DFT results

According to HSE06 hybrid DFT, a tantalum interstitial in MgZn7Se8 (space group F-43m) (an ordered alloy, with the pure elements as reservoirs) (remark: a lower state may be missing; a hybrid suits this metal reservoir poorly; not checked against measurements) has a defect formation energy E^f for a mid-gap Fermi level of 3.31 eV, a favored charge state for the Fermi level at the gap center of 2 e, a defect formation energy of the +3 charge state for E_F at the valence band edge of 0.37 eV, a defect formation energy of the +2 charge state for E_F at the valence band edge of 0.81 eV and a defect formation energy of the +1 charge state for E_F at the valence band edge of 2.90 eV.
At the rev-vdW-DF2 with HSE06 band edges level, arsenic incorporated on the magnesium sublattice in MgZnSe2 (space group P-4m2) (an ordered alloy, with the pure elements as reservoirs) (remark: not checked against measurements) shows a defect formation energy E^f for a mid-gap Fermi level of 3.44 eV and a favored charge state for the Fermi level at the gap center of 1 e.
At the rev-vdW-DF2 with HSE06 band edges level, a lithium interstitial in HfZrO4 (space group Cmmm) (with the pure elements as reservoirs) (remark: a lower state may be missing; not checked against measurements) shows a defect formation energy E^f for a mid-gap Fermi level of -1.69 eV and a favored charge state for the Fermi level at the gap center of 1 e.
According to rev-vdW-DF2 with HSE06 band edges, sulfur incorporated on the antimony sublattice in Al2SbAs (space group P-4m2) (an ordered alloy, with the pure elements as reservoirs) (remark: not checked against measurements) has a defect formation energy E^f for a mid-gap Fermi level of -1.38 eV and a favored charge state for the Fermi level at the gap center of 1 e.
At the HSE06 hybrid DFT level, chlorine incorporated on the antimony sublattice in GaAlSb2 (space group P-4m2) (an ordered alloy, with the pure elements as reservoirs) (remark: not checked against measurements) shows a defect formation energy E^f for a mid-gap Fermi level of 0.64 eV, a favored charge state for the Fermi level at the gap center of 2 e, a defect formation energy of the +2 charge state for E_F at the valence band edge of -0.45 eV, a defect formation energy of the 0 charge state for E_F at the valence band edge of 0.89 eV and a defect formation energy of the -1 charge state for E_F at the valence band edge of 1.97 eV.
At the rev-vdW-DF2 with HSE06 band edges level, a carbon interstitial in GaAl3P4 (space group P-43m) (an ordered alloy, with the pure elements as reservoirs) (remark: a lower state may be missing; not checked against measurements) shows a defect formation energy E^f for a mid-gap Fermi level of 4.41 eV and a favored charge state for the Fermi level at the gap center of 0.00 e.
At the r2SCAN with HSE06 band edges level, Cd on Sr's site in Aurivillius-phase SrBi2Ta2O9 (space group Cmc21) (with the pure elements as reservoirs) (remark: not checked against measurements) shows a defect formation energy E^f for a mid-gap Fermi level of 4.97 eV and a favored charge state for the Fermi level at the gap center of 0.00 e.
According to r2SCAN with HSE06 band edges, Ga on Zr's site in PbZrO3 (space group Pbam) (with the pure elements as reservoirs) (remark: not checked against measurements) has a defect formation energy E^f for a mid-gap Fermi level of 5.52 eV and a favored charge state for the Fermi level at the gap center of -1 e.